DFT results

crystal, symmetry, theory, result
Mg(NH3)2Cl2, Imma, DFT-HSE06, calculated least direct gap 6.41 eV
orthorhombic GdNiSi2, "Cmcm, orthorhombic", "r2SCAN+DMFT at 600 K with a fixed double counting, paramagnetic", "paramagnet's gap by DMFT 0.0 eV; mass enhancement by DMFT 1.05; electronic heat capacity coefficient γ by DMFT, per formula unit 3.8 mJ/(mol K²); largest instantaneous local moment along one axis by DMFT 0.95 μB; paramagnet's largest lasting local moment along one axis by DMFT 0.02 μB"